Computed values

According to r2SCAN, a suspended (001)-oriented film, 1.91 nm in thickness, of RhSi (rhodium silicide) in Pnma, orthorhombic (24 atomic layers, both faces Si-terminated and cut 0.93 Å above the next Rh layer, 300 K, current along [010]) (remark: not checked against measurements) has a ballistic conductance per unit width for a Fermi level shift of -0.2 eV of 8.18 G₀/nm, a ballistic conductance per unit width for a Fermi level shift of -0.1 eV of 7.50 G₀/nm, a ballistic conductance per unit width for a Fermi level shift of +0.1 eV of 12.3 G₀/nm and a ballistic conductance per unit width for a Fermi level shift of +0.2 eV of 14.6 G₀/nm.

According to RPBE on rescaled r2SCAN geometries, a free-standing 0.39 nm thick (010) film of Cu3Al in Pmmn (with the a axis shorter than b, 3 atomic layers, both faces Al/Cu-terminated, 300 K, current along [001]) (remark: not checked against measurements) has a ballistic conductance divided by width (G_b/W) of 4.30 G₀/nm, a ballistic electrical conductance divided by cross-section area of 0.844 ×10¹⁵ S/m², a ballistic conductance per area normalized to the bulk value of 0.902 and a conductivity normalised by its bulk value at the same constant τ of 0.713.

At the RPBE on rescaled r2SCAN geometries level, a suspended (111)-oriented film, 1.18 nm in thickness, of Mo in Im-3m, cubic (13 atomic layers, with 5.8 H atoms/nm² adsorbed in an ordered layer on the top face, 300 K, current along [10-1]) (remark: not checked against measurements) shows a ballistic conductance per unit width for a Fermi level shift of -0.2 eV of 7.05 G₀/nm, a ballistic conductance per unit width for a Fermi level shift of -0.1 eV of 6.57 G₀/nm, a ballistic conductance per unit width for a Fermi level shift of +0.1 eV of 6.26 G₀/nm and a ballistic conductance per unit width for a Fermi level shift of +0.2 eV of 5.45 G₀/nm.

At the PBEsol on rescaled r2SCAN geometries level, a free-standing 0.66 nm thick (101) film of Pt2Si in I4/mmm (6 atomic layers, both faces Pt-terminated and cut 0.82 Å above the next Si layer, 300 K, current along [010]) (remark: not checked against measurements) shows a ballistic conductance divided by width (G_b/W) of 4.20 G₀/nm, a ballistic electrical conductance divided by cross-section area of 0.497 ×10¹⁵ S/m², a ballistic conductance per area normalized to the bulk value of 0.993 and a conductivity normalised by its bulk value at the same constant τ of 0.920.

At the r2SCAN level, a suspended (11-20)-oriented film, 3.06 nm in thickness, of WC (tungsten carbide) in P-6m2, hexagonal (21 atomic layers, 300 K, current along [1-100]) (remark: not checked against measurements; magnetic here, unlike the bulk, perhaps spuriously; functionals differ widely on its moments) shows a ballistic conductance divided by width (G_b/W) of 10.2 G₀/nm, a ballistic electrical conductance divided by cross-section area of 0.258 ×10¹⁵ S/m², a ballistic conductance per area normalized to the bulk value of 0.977, a conductivity normalised by its bulk value at the same constant τ of 0.804 and a majority-spin ballistic conductance fraction G_maj/(G_maj + G_min) of 54 %.

At the r2SCAN level, a free-standing 0.47 nm thick (01-11) film of Ta2N in P-3m1 (6 atomic layers, both faces Ta-terminated and cut 0.18 Å above the next N layer, 300 K, current along [2-1-10]) (remark: not checked against measurements) shows a ballistic conductance divided by width (G_b/W) of 3.50 G₀/nm, a ballistic electrical conductance divided by cross-section area of 0.579 ×10¹⁵ S/m², a ballistic conductance per area normalized to the bulk value of 0.823 and a conductivity normalised by its bulk value at the same constant τ of 0.485.

At the RPBE on rescaled r2SCAN geometries level, a suspended (110)-oriented film, 0.57 nm in thickness, of Cu-Al compound CuAl2 in I4/mcm, tetragonal (5 atomic layers, both faces Al-terminated and cut 1.35 Å above the next Al layer, with 4.9 N atoms/nm² adsorbed in an ordered layer on the top face, 300 K, current along [001]) (remark: not checked against measurements) shows a ballistic conductance per unit width for a Fermi level shift of -0.2 eV of 2.09 G₀/nm.

According to r2SCAN, a suspended (001)-oriented film, 1.14 nm in thickness, of TaP (tantalum phosphide) in I4_1md, tetragonal (8 atomic layers, unlike faces with the top one Ta-terminated, with 9 O atoms/nm² adsorbed in an ordered layer on the top face, 300 K, current along the less conductive in-plane <100> axis) (remark: not checked against measurements) has a ballistic conductance per unit width for a Fermi level shift of -0.2 eV of 5.38 G₀/nm, a ballistic conductance per unit width for a Fermi level shift of -0.1 eV of 4.92 G₀/nm, a ballistic conductance per unit width for a Fermi level shift of +0.1 eV of 3.55 G₀/nm and a ballistic conductance per unit width for a Fermi level shift of +0.2 eV of 3.37 G₀/nm.

According to r2SCAN, a suspended (0001)-oriented film, 3.1 nm in thickness, of Al-Ir compound Al3Ir in P6_3/mmc, hexagonal (24 atomic layers, both faces Al-terminated and cut 1.32 Å above the next Al/Ir layer, 300 K, current along [1-100]) (remark: not checked against measurements; magnetic here, unlike the bulk, perhaps spuriously) has a ballistic conductance divided by width (G_b/W) of 11.2 G₀/nm, a ballistic electrical conductance divided by cross-section area of 0.281 ×10¹⁵ S/m², a ballistic conductance per area normalized to the bulk value of 1.20, a conductivity normalised by its bulk value at the same constant τ of 1.33 and a majority-spin ballistic conductance fraction G_maj/(G_maj + G_min) of 59 %.

According to r2SCAN, a suspended (110)-oriented film, 1.31 nm in thickness, of Ru-Al compound Ru2Al3 in I4/mmm, tetragonal (6 atomic layers, 300 K, current along [1-1-1]) (remark: not checked against measurements) has a ballistic conductance divided by width (G_b/W) of 6.53 G₀/nm, a ballistic electrical conductance divided by cross-section area of 0.388 ×10¹⁵ S/m², a ballistic conductance per area normalized to the bulk value of 1.19 and a conductivity normalised by its bulk value at the same constant τ of 0.824.

At the RPBE on rescaled r2SCAN geometries level, a suspended (110)-oriented film, 1.25 nm in thickness, of OsSi (osmium silicide) in Pm-3m, cubic (6 atomic layers, 300 K, current along [1-10]) (remark: not checked against measurements) shows a ballistic conductance per unit width for a Fermi level shift of -0.2 eV of 9.50 G₀/nm, a ballistic conductance per unit width for a Fermi level shift of -0.1 eV of 8.22 G₀/nm, a ballistic conductance per unit width for a Fermi level shift of +0.1 eV of 6.10 G₀/nm and a ballistic conductance per unit width for a Fermi level shift of +0.2 eV of 5.37 G₀/nm.

At the r2SCAN level, a suspended (110)-oriented film, 2.39 nm in thickness, of Sc-Al compound ScAl in Pm-3m, cubic (10 atomic layers, 300 K, current along [001]) (remark: not checked against measurements) shows a ballistic conductance divided by width (G_b/W) of 11.7 G₀/nm, a ballistic electrical conductance divided by cross-section area of 0.380 ×10¹⁵ S/m², a ballistic conductance per area normalized to the bulk value of 1.00 and a conductivity normalised by its bulk value at the same constant τ of 0.903.

At the r2SCAN level, a suspended (01-12)-oriented film, 1.48 nm in thickness, of Pt-Al compound Pt2Al3 in P-3m1, trigonal (21 atomic layers, 300 K, current along [01-1-1]) (remark: not checked against measurements) shows a ballistic conductance per unit width for a Fermi level shift of -0.2 eV of 6.00 G₀/nm, a ballistic conductance per unit width for a Fermi level shift of -0.1 eV of 5.81 G₀/nm, a ballistic conductance per unit width for a Fermi level shift of +0.1 eV of 4.63 G₀/nm and a ballistic conductance per unit width for a Fermi level shift of +0.2 eV of 4.42 G₀/nm.

At the RPBE on rescaled r2SCAN geometries level, a suspended (100)-oriented film, 2.23 nm in thickness, of TaC (tantalum carbide) in Fm-3m, cubic (10 atomic layers, 300 K, current along [001]) (remark: not checked against measurements) shows a ballistic conductance divided by width (G_b/W) of 25.8 G₀/nm, a ballistic electrical conductance divided by cross-section area of 0.888 ×10¹⁵ S/m², a ballistic conductance per area normalized to the bulk value of 0.957 and a conductivity normalised by its bulk value at the same constant τ of 0.857.

According to RPBE on rescaled r2SCAN geometries, a suspended (100)-oriented film, 1.75 nm in thickness, of CoSi (cobalt silicide) in P2_13, cubic (32 atomic layers, both faces Co/Si-terminated and cut 0.87 Å above the next Co/Si layer, with 5.2 H atoms/nm² adsorbed in an ordered layer on the top face, 300 K, current along the less conductive in-plane <100> axis) (remark: not checked against measurements; functionals differ widely on its moments) has a ballistic conductance per unit width for a Fermi level shift of -0.2 eV of 5.36 G₀/nm, a ballistic conductance per unit width for a Fermi level shift of -0.1 eV of 3.98 G₀/nm, a ballistic conductance per unit width for a Fermi level shift of +0.1 eV of 4.22 G₀/nm and a ballistic conductance per unit width for a Fermi level shift of +0.2 eV of 4.12 G₀/nm.

At the PBEsol + non-self-consistent spin-orbit coupling on rescaled r2SCAN geometries level, a free-standing 0.17 nm thick (010) film of PdSi in Pnma (1 atomic layer, 300 K, current along [100]) (remark: not checked against measurements; as cut, the layer is separate chains rather than a bonded sheet; partly reconstructed from the ideal cut) shows a ballistic conductance per unit width for a Fermi level shift of -0.2 eV of 2.84 G₀/nm, a ballistic conductance per unit width for a Fermi level shift of -0.1 eV of 2.61 G₀/nm, a ballistic conductance per unit width for a Fermi level shift of +0.1 eV of 1.68 G₀/nm and a ballistic conductance per unit width for a Fermi level shift of +0.2 eV of 1.33 G₀/nm.

At the PBEsol on rescaled r2SCAN geometries level, a free-standing 0.66 nm thick (110) film of Os2Al3 in I4/mmm (3 atomic layers, 300 K, current along [1-1-1]) (remark: not checked against measurements) shows a ballistic conductance per unit width for a Fermi level shift of -0.2 eV of 5.61 G₀/nm, a ballistic conductance per unit width for a Fermi level shift of -0.1 eV of 5.79 G₀/nm, a ballistic conductance per unit width for a Fermi level shift of +0.1 eV of 5.07 G₀/nm and a ballistic conductance per unit width for a Fermi level shift of +0.2 eV of 4.23 G₀/nm.

At the PBEsol + non-self-consistent spin-orbit coupling on rescaled r2SCAN geometries level, a suspended (001)-oriented film, 0.59 nm in thickness, of TaAs (tantalum arsenide) in I4_1md, tetragonal (4 atomic layers, unlike faces with the top one Ta-terminated, with 8.4 F atoms/nm² adsorbed in an ordered layer on the top face, 300 K, current along the less conductive in-plane <100> axis) (remark: not checked against measurements) shows a ballistic conductance per unit width for a Fermi level shift of -0.2 eV of 3.78 G₀/nm, a ballistic conductance per unit width for a Fermi level shift of -0.1 eV of 3.93 G₀/nm, a ballistic conductance per unit width for a Fermi level shift of +0.1 eV of 3.31 G₀/nm and a ballistic conductance per unit width for a Fermi level shift of +0.2 eV of 2.70 G₀/nm.

At the r2SCAN level, a suspended (111)-oriented film, 1.82 nm in thickness, of Os-Al compound OsAl in Pm-3m, cubic (21 atomic layers, both faces Al-terminated, 300 K, current along [10-1]) (remark: not checked against measurements) shows a ballistic conductance per unit width for a Fermi level shift of -0.2 eV of 21.3 G₀/nm, a ballistic conductance per unit width for a Fermi level shift of -0.1 eV of 20.6 G₀/nm, a ballistic conductance per unit width for a Fermi level shift of +0.1 eV of 19.1 G₀/nm and a ballistic conductance per unit width for a Fermi level shift of +0.2 eV of 17.8 G₀/nm.

According to RPBE on rescaled r2SCAN geometries, a suspended (100)-oriented film, 1.24 nm in thickness, of CoSi2 (cobalt silicide) in Fm-3m, cubic (9 atomic layers, both faces Si-terminated, with 7.1 O atoms/nm² adsorbed in an ordered layer on the top face, 300 K, current along [011]) (remark: not checked against measurements) has a ballistic conductance per unit width for a Fermi level shift of -0.2 eV of 9.75 G₀/nm, a ballistic conductance per unit width for a Fermi level shift of -0.1 eV of 9.38 G₀/nm, a ballistic conductance per unit width for a Fermi level shift of +0.1 eV of 8.62 G₀/nm and a ballistic conductance per unit width for a Fermi level shift of +0.2 eV of 8.38 G₀/nm.

According to RPBE on rescaled r2SCAN geometries, a suspended (110)-oriented film, 3.1 nm in thickness, of Pt-Al compound PtAl in P2_13, cubic (54 atomic layers, both faces Al-terminated and cut 0.65 Å above the next Al/Pt layer, 300 K, current along [001]) (remark: not checked against measurements) has a ballistic conductance divided by width (G_b/W) of 10.1 G₀/nm, a ballistic electrical conductance divided by cross-section area of 0.250 ×10¹⁵ S/m², a ballistic conductance per area normalized to the bulk value of 1.08 and a conductivity normalised by its bulk value at the same constant τ of 0.826.

At the RPBE on rescaled r2SCAN geometries level, a free-standing 3.1 nm thick (111) film of Cu in Fm-3m (15 atomic layers, with 9 O atoms/nm² adsorbed in an ordered layer on the top face, 300 K, current along [10-1]) (remark: not checked against measurements; functionals differ widely on its moments) shows a ballistic conductance per unit width for a Fermi level shift of -0.2 eV of 32.8 G₀/nm, a ballistic conductance per unit width for a Fermi level shift of -0.1 eV of 33.2 G₀/nm, a ballistic conductance per unit width for a Fermi level shift of +0.1 eV of 33.4 G₀/nm and a ballistic conductance per unit width for a Fermi level shift of +0.2 eV of 32.8 G₀/nm.

At the PBEsol on rescaled r2SCAN geometries level, a suspended (112)-oriented film, 1.17 nm in thickness, of Al-Hf compound Al3Hf in I4/mmm, tetragonal (D022 structure, 5 atomic layers, 300 K, current along [1-10]) (remark: not checked against measurements) shows a ballistic conductance divided by width (G_b/W) of 5.35 G₀/nm, a ballistic electrical conductance divided by cross-section area of 0.353 ×10¹⁵ S/m², a ballistic conductance per area normalized to the bulk value of 0.764 and a conductivity normalised by its bulk value at the same constant τ of 0.442.

At the PBEsol + non-self-consistent spin-orbit coupling on rescaled r2SCAN geometries level, a suspended (100)-oriented film, 0.98 nm in thickness, of Nb-Al compound Nb3Al in Pm-3n, cubic (7 atomic layers, both faces Al/Nb-terminated, 300 K, current along the less conductive in-plane <100> axis) (remark: not checked against measurements; functionals differ widely on its moments) shows a ballistic conductance divided by width (G_b/W) of 6.07 G₀/nm, a ballistic electrical conductance divided by cross-section area of 0.486 ×10¹⁵ S/m², a ballistic conductance per area normalized to the bulk value of 0.537 and a conductivity normalised by its bulk value at the same constant τ of 0.370.